Simulation summary

With PBEsol's harmonic phonons, and in part a learned potential's expansion of a structure that it relaxed and DFT didn't, we obtain for LiScSe2 in P3m1 a zero-point renormalization of the band gap of -94 meV, a change in the energy gap at 300 K from its clamped-nuclei value of -45 meV and a temperature derivative of the energy gap around 300 K of 0.068 meV/K.